First-principles data

Compound	Symmetry	Theory	K0 [GPa]
Rb6Si10O23	Amm2	r²SCAN+rVV10	43
SmRh3Si2	P6/mmm	r2SCAN meta-GGA	188
Mg2InN	P63/mmc	r2SCAN meta-GGA	66
Ga2BiSb	I-42d	DFT (PBEsol)	46